Calculated properties

ScInZnSe3 (space group Cmcm), (110) surface, 11.2 Å film | vdW-DF | IP 5.15 eV
Bi3AsTe3 (space group P2_1/m), (0 1 0) facet, t_film = 4.3 Å | DFT-LDA | IP 4.85 eV
In2Ga2Se3Te (space group Pm), sheet, 3 layers | vdW-DF (remark: doubtful) | IP 5.73 eV
Hf3Zr2Se10 (space group C2/m), 2D form, 2 layers thick | r2SCAN+D3(BJ) | IP 5.90 eV
Pb2O3 (space group P21/c), (001) surface, 3.6 Å film | r2SCAN meta-GGA | IP 5.72 eV
GaAl2P2Sb (space group I-4m2), (1 0 0) facet, t_film = 4.0 Å | WC | IP 4.89 eV
SrBiO3, (11-20) slab, thickness ≈ 12 Å, indices referred to the ordered cell, Se substituted for the outermost O | r2SCAN meta-GGA | IP 6.41 eV
Ca2AuBi (space group Fm-3m), (1 1 0) facet, t_film = 5.3 Å | GGA-PBEsol | IP 3.24 eV
BaAl2Te4 (space group P4/nbm), (1 0 0) facet, t_film = 4.2 Å | HSE06 hybrid DFT | IP 5.76 eV
BaScAuTe3 (space group Cmcm), (1 1 0) facet, t_film = 4.2 Å | HSE06 hybrid DFT (remark: doubtful: the cells may differ in a second way, such as a distortion that only some of them made, so their differences needn't come from the stated change) | IP 4.79 eV
FrVTe2 (space group C2/c), (0 0 1) facet, t_film = 8.5 Å | HSE06 hybrid DFT | IP 4.86 eV
Ga3B2P3Sb2 (space group R3m), (11-20) facet, t_film = 3.8 Å | HSE06 hybrid DFT | IP 5.58 eV
CsCaSbBr6 (space group P312), (11-20) facet, t_film = 3.7 Å | HISS | IP 7.07 eV
Ga2AlNP2 (space group I-4m2), (1 0 0) facet, t_film = 5.5 Å | r2SCAN+D3(BJ) | IP 5.26 eV
Hf2ZrS2Se4, neutral S-on-Se antisite (next to 2 Hf and 1 Zr) in a sheet, 27-atom cell | TASK | IP 6.30 eV
ZrPtSSe3 (space group Pm), 2D form, 3 layers thick | optB86b-vdW (remark: doubtful) | IP 5.19 eV